Computed values

rev-vdW-DF2 gives a 2D sheet of rhombohedral GeBi2SeTe3 (space group R3m) (1 layer) a mean distance to the nearest neighbour of 2.969 Å, a height between the outermost atoms of 11.10 Å and a lattice constant a of 4.236 Å. rev-vdW-DF2 predicts that a 2D sheet of 2H-tungsten(IV) sulfide (3 layers) has a mean distance to the nearest neighbour of 2.417 Å, a height between the outermost atoms of 15.61 Å and a mean spacing of the layers of 6.228 Å.